{"compound": "Ti2Nb3Rh3C", "space_group": "P63/mcm, hexagonal", "method": "r²SCAN", "net magnetic moment μ [μ_B/atom]": 0.04}